First-principles data

Crystal	Symmetry	Theory	Result
calcium lanthanum bismuth oxide (Ca2LaBiO6)	R-3	LDA	calculated lowest direct band-gap energy E_dir 2.810 eV
CuNiGe3O8	Cm	PBEsol+U	calculated band gap Eg 1.76 eV
lanthanum copper nickel germanide (LaCuNiGe2)	I-4m2	r2SCAN	300 K lattice-scattering resistivity in the basal plane 20.87 μΩ·cm; ρph(300 K) along c 11.83 μΩ·cm; electron-phonon mass enhancement parameter λ 0.363; average distance an electron travels between collisions at 300 K 8.309 nm
scandium aluminum gallium nitride (Sc4AlGaN2)	P-6m2	PBEsol	ΔEf -1.26 eV per atom